Computed values

theta-Al2O3, complex formed by an O vacancy and F substituting for O, charge 0, spin 1/2, on the O site with 3 Al at a mean 1.83 Å and the O site with 3 Al at a mean 1.79 Å, about C1 symmetry, nucleus: O with 3 Al at 1.75 to 1.89 Å, 3.09 Å from the atom with the most spin
functional: r2SCAN on HSE06 geometries
remark: in a test radical the isotropic part was over 25% off the all-electron value
¹⁷O A_iso: -39.4 MHz
anisotropic part b of the ¹⁷O hyperfine interaction (A∥ = a_iso + 2b): -4.80 MHz

hafnon (HfSiO4), vanadium substituting for Hf, charge -1, spin 1, about Cs symmetry, nucleus: O with 1 Si at 1.62 Å, 1 Hf at 2.10 Å and 1 V at 2.28 Å, 2.28 Å from the atom with the most spin
functional: HSE06
¹⁷O A_iso: 1.48 MHz
anisotropic part b of the ¹⁷O hyperfine interaction (A∥ = a_iso + 2b): 0.59 MHz
Voronoi atomic spin population ρ: -0.005 electrons
N_s↑ − N_s↓ in the atom's PAW sphere: -0.001 electrons
p-orbital spin population in the atom's PAW sphere: -0.011 electrons